Calculated properties

| Formula | Symmetry | Case | Functional | Remark | Result |
|---|---|---|---|---|---|
| IrIn6Si2O8 | Fm-3m, cubic | (001) plane strained biaxially by -3.6%, remaining dimensions unchanged | DFT-PBE | doubtful | density of states within about 0.4 eV of the Fermi energy 0.142 states/eV per atom |
| TiBiFe2O6 | R3, rhombohedral | ε_biax = +1% in the (0001) plane | CHGNet 0.3.0 (machine-learned potential) | - | E_strain 1.514 meV/atom; average in-plane stress (tensile positive) 2.003 GPa |